DFT results

single Zr atom on suspended single-layer 1T-PtSe2 with one V_Se in the top face / rev-vdW-DF2 on r2SCAN+rVV10 geometries (remark: the same calculation in r2SCAN+rVV10 missed its lab check; a lower state that displaces an atom of the sheet isn't counted) / binding energy (at its deepest site, against the free atom, positive if bound): 7.54 eV / energy relative to an adatom on the pristine sheet (at its deepest site): -3.47 eV
amorphous SiOₓ with x = 1.5 (modelled as Si44O66), reaction Si-O + H2O → Si-OH + H-O of one molecule with one Si-O bond, at one 1.65 Å bond picked for a low transition state, with the attacked Si bonded to 3 O and 1 Si, and the leaving O to 2 Si at an angle of 121° to the bond, at the transition state / r2SCAN+rVV10 (remark: the glass is a bond-switching model; the highest of 2 saddles) / Bader charge of the attacked Si: 2.84 e / Bader charge of the leaving O: -1.56 e / Bader charge of the molecule's O: -1.38 e / Bader charge of the transferred H: 0.67 e